First-principles data

Calculations on the Ca-Ta-Rh compound CaTaRh2 (P4/mmm) with DFT (r2SCAN) yield a Ta quadrupolar coupling magnitude of 241 MHz, a position of the highest-frequency peak in the tantalum NQR spectrum of 51.6 MHz, a zz component of the Rh electric-field-gradient tensor in its principal axis system of -5.44 ×10²¹ V/m² and a η_Q(Rh) of 0.00.
Calculations on the Sc-Pt-Cu-In compound Sc3Pt2CuIn3 (P-62m) with DFT (r2SCAN) yield a Cu quadrupolar coupling magnitude of 20.5 MHz, a position of the highest-frequency peak in the copper NQR spectrum of 10.2 MHz, a zz component of the In electric-field-gradient tensor in its principal axis system of 8.58 ×10²¹ V/m², a η_Q(In) of 0.80, an In quadrupolar coupling magnitude of 160 MHz and a position of the highest-frequency peak in the indium NQR spectrum of 25.3 MHz.
Calculations on RbGeNbS5 (P-1) with r²SCAN+rVV10 yield a Ge quadrupolar coupling magnitude of 24.6 MHz, a position of the highest-frequency peak in the germanium NQR spectrum of 3.92 MHz, a zz component of the Nb electric-field-gradient tensor in its principal axis system of -3.22 ×10²¹ V/m², a η_Q(Nb) of 0.77, a Nb quadrupolar coupling magnitude of 24.9 MHz and a position of the highest-frequency peak in the niobium NQR spectrum of 3.95 MHz.
With r²SCAN+U, we obtain for GdCo2CmO6 (Pmc21) a Co quadrupolar coupling magnitude of 21.9 MHz and a position of the highest-frequency peak in the cobalt NQR spectrum of 4.45 MHz.
With DFT (r2SCAN), we obtain for GdIn (Pmmm) an In quadrupolar coupling magnitude of 280 MHz and a position of the highest-frequency peak in the indium NQR spectrum of 46.6 MHz.
Calculations on the Sr-Ni-Rh-Sn compound SrNiRhSn2 (P4/nmm) with DFT (r2SCAN) yield a Ni quadrupolar coupling magnitude of 10.6 MHz, a position of the highest-frequency peak in the nickel NQR spectrum of 5.30 MHz, a zz component of the Rh electric-field-gradient tensor in its principal axis system of 0.83 ×10²¹ V/m² and a η_Q(Rh) of 0.00.
Calculations on the Sc-Co-Ga compound Sc5CoGa2 (Pbam) with DFT (r2SCAN) yield a Ga quadrupolar coupling magnitude of 28.4 MHz and a position of the highest-frequency peak in the gallium NQR spectrum of 14.2 MHz.
Calculations on the Ca-La-Sn compound CaLa2Sn (P4/mmm) with DFT (r2SCAN) yield a La quadrupolar coupling magnitude of 48.5 MHz, a position of the highest-frequency peak in the lanthanum NQR spectrum of 10.3 MHz, a zz component of the Sn electric-field-gradient tensor in its principal axis system of -2.09 ×10²¹ V/m² and a η_Q(Sn) of 0.00.
Calculations on magnesium indium vanadium chloride (MgInVCl6) (C2) with r²SCAN+U+rVV10 yield an In quadrupolar coupling magnitude of 39.7 MHz, a position of the highest-frequency peak in the indium NQR spectrum of 6.58 MHz, a zz component of the V electric-field-gradient tensor in its principal axis system of 6.33 ×10²¹ V/m², a η_Q(V) of 0.90, a V quadrupolar coupling magnitude of 7.96 MHz and a position of the highest-frequency peak in the vanadium NQR spectrum of 1.56 MHz.
Calculations on cesium copper chloride (CsCuCl3) (P6122) with r²SCAN+U+rVV10 yield a Cu quadrupolar coupling magnitude of 85.6 MHz and a position of the highest-frequency peak in the copper NQR spectrum of 42.8 MHz.
Calculations on manganese zirconium fluoride (Mn2ZrF8) (I-4) with r²SCAN+U yield a Zr quadrupolar coupling magnitude of 31.0 MHz and a position of the highest-frequency peak in the zirconium NQR spectrum of 9.30 MHz.
With DFT (r2SCAN), we obtain for Sr2Au3ZnIn4 (P-4m2) a Zn quadrupolar coupling magnitude of 6.28 MHz and a position of the highest-frequency peak in the zinc NQR spectrum of 1.88 MHz.
Calculations on the Sr-Au-Zn compound SrAu4Zn (C2/m) with DFT (r2SCAN) yield a Zn quadrupolar coupling magnitude of 7.19 MHz and a position of the highest-frequency peak in the zinc NQR spectrum of 1.98 MHz.
Calculations on the Ti-Nb-Sn compound TiNbSn (P63/mmc) with DFT (r2SCAN) yield a Nb quadrupolar coupling magnitude of 37.3 MHz, a position of the highest-frequency peak in the niobium NQR spectrum of 6.22 MHz, a zz component of the Sn electric-field-gradient tensor in its principal axis system of 3.29 ×10²¹ V/m² and a η_Q(Sn) of 0.00.
With r²SCAN+rVV10, we obtain for potassium samarium hafnium sulfide (K3Sm3HfS8) (R-3m) a Hf quadrupolar coupling magnitude of 146 MHz and a position of the highest-frequency peak in the hafnium NQR spectrum of 31.3 MHz.
With DFT (r2SCAN), we obtain for Hf2IrZn (P4/mmm) a Zn quadrupolar coupling magnitude of 7.75 MHz and a position of the highest-frequency peak in the zinc NQR spectrum of 2.32 MHz.